[SOGGA11-X] BaCaS2 in #166, same cell size and shape as SrCaS2: calculated band gap = 4.66 eV